Q: What does r2SCAN give for Ba$_2$Sr$_2$SnS$_5$ (space group P1) (P1 atomic arrangement with 56% mixed pairs) (remark: doubtful: it includes the strain energy of another functional's geometry)?
A: The energy relative to the ordered Cm structure is -15.46 meV per atom.

Q: What does GFN1-xTB (tight binding) give for cubic MgTi$_2$O$_4$ (under uniaxial strain of +2.4% in the [111] direction)?
A: The DOS near E$_F$ (about ±0.4 eV) is 1.122 states/eV per atom, the strain energy E$_s$ is 2.568 meV per atom and the axial stress under uniaxial loading (tensile positive) is 3.707 GPa.

Q: What does PBEsol give for V$_3$FeAl$_2$C$_2$ (space group P3m1) ((0001) plane strained biaxially by +2%, remaining dimensions unchanged)?
A: The DOS near E$_F$ (about ±0.2 eV) is 0.540 states/eV per atom, the spin polarization around the Fermi energy is -18.29 %, the largest atomic spin magnetic moment is 1.442 μB, the strain energy E$_s$ is 11.34 meV per atom and the mean in-plane stress σ$_∥$ (positive = tensile) is 7.763 GPa.

Task: estimate the PBEsol+DMFT result for Sr$_3$Sc$_2$Cr$_2$As$_2$O$_5$ (space group I4/mmm) (fixed Ba$_3$Sc$_2$Cr$_2$As$_2$O$_5$ cell).
Answer: largest screened d-shell local moment in the paramagnetic phase 3.673 μB and largest equal-time local magnetic moment of any d shell 3.903 μB